ordered YPt₂In₀.₅Al₀.₅, slab model of the (10-10) surface, t ≈ 8 Å, outermost Pt atoms replaced with Ag by PBEsol -> density of states within about 0.2 eV of the Fermi level 0.577 states/eV per atom
corundum-type V2O3 in R-3c, (11-20) surface, 9.5 Å film by r²SCAN+D3(BJ)-ATM (remark: doubtful: it includes the strain energy of another functional's geometry) -> surface energy 1.72 J/m2